tetragonal Zn₂PdTa(110) in P4/mmm, #123, 10.1 Å film
functional: PBEsol
D(E) averaged from about 0.2 eV below to about 0.2 eV above EF: 0.591 states/eV per atom

monoclinic Ni₂Ti₃Si₄(001) in C2/m, #12, 6.8 Å film
functional: PBEsol
D(E) averaged from about 0.2 eV below to about 0.2 eV above EF: 0.813 states/eV per atom